DFT (r2SCAN) gives tetragonal Mg12RhIn3 [P4/mmm] an average Bader volume of Mg of 9.9 Å3, an average Bader volume of Rh of 57.6 Å3 and an average Bader volume of In of 52.8 Å3.